First-principles data

compound; space group; system; method; remark; surface energy σ [J m⁻²]; measured
MoRu(11-20) surface; P-6m2; 4.2 Å thick film; PBE; -; 2.60; -
ordered InSe0.5S0.5(100) surface; Pmn2_1; 8.2 Å thick film; PET-OMat-S (machine-learned potential); -; 0.41; -
MoCoSi; F-43m; (110) surface, 9.7 Å film; PBEsol; -; 2.12; -
wurtzite boron nitride(11-20) surface; -; 3.8 Å thick film; PBEsol; -; 2.85; -
ordered AlP0.5As0.5(010) surface; Cm; 7.9 Å thick film; PBE; -; 0.78; -
zinc blende aluminium phosphide(110) surface; F-43m; 7.7 Å thick film; LDA; doubtful: it includes the strain energy of another functional's geometry; 1.11; -
rock salt cesium fluoride(110) surface; Fm-3m; 4.3 Å thick film; PBEsol; -; 0.20; -
InSb (indium(III) antimonide); Pmmn; (010) slab, 12.2 Å thick film; WC; doubtful: it includes the strain energy of another functional's geometry; 0.36; -
NiSi2 (nickel disilicide); I4/mcm; (100) slab, 11.0 Å thick film; PBE; doubtful: it includes the strain energy of another functional's geometry; 1.13; -
B2 ScRu; Pm-3m; (110) surface, 13.6 Å film; PBEsol; doubtful: it includes the strain energy of another functional's geometry; 2.17; -
Sc2InN3(001) surface; Immm; 19.2 Å thick film; PBEsol; -; 2.77; -
FeNiB2(010) surface; Pmn2_1; 15.6 Å thick film; PET-OMAD-S (machine-learned potential); -; 2.67; -
CrB; Cmcm; (001) surface, 7.2 Å film; LDA; doubtful: it includes the strain energy of another functional's geometry; 4.59; -
SnGe2SeTe2; P3m1; (11-20) surface, 6.4 Å film; rSCAN; doubtful: it includes the strain energy of another functional's geometry; 0.35; -
Hf2Ga(101) surface; I4/mcm; 10.4 Å thick film; PBEsol; doubtful: it includes the strain energy of another functional's geometry; 2.01; -
hexagonal zinc telluride(11-20) surface; P6_3mc; 6.5 Å thick film; PBEsol; doubtful: it includes the strain energy of another functional's geometry; 0.31; ZnTe (F-43m): surface energy = 0.56 J/m² ((110) face, fracture energy, fracture experiments)
HfNbC2(11-20) surface; R-3m; 8.0 Å thick film; SevenNet-0 (machine-learned potential); -; 2.90; -
MgO (magnesia); -; (001) slab, 8.4 Å thick film; PET-OMAD-S (machine-learned potential); -; 0.98; surface energy = 1.2 J/m² (rock-salt, (001) face)
ordered Hg0.5Zn0.5Se0.5Te0.5(11-20) surface; P3m1; 4.3 Å thick film; r2SCAN+D4; doubtful: it includes the strain energy of another functional's geometry; 0.18; -
SrMg2Bi2(11-20) surface; P-3m1; 4.8 Å thick film; PET-OMAD-S (machine-learned potential); -; 0.50; -
D022 VNi3(100) surface; -; 5.3 Å thick film; MEAM (force field); -; 2.11; -
Ti4CN(100) surface; I-4m2; 4.2 Å thick film; LDA; -; 2.26; -
NaCuCl2; P3m1; (11-20) surface, 4.1 Å film; PBE; -; 0.06; -
Au (gold); -; (111) slab, 16.5 Å thick film; WC; doubtful: it includes the strain energy of another functional's geometry; 0.95; Au (Fm-3m): mean surface energy = 1.35 J/m²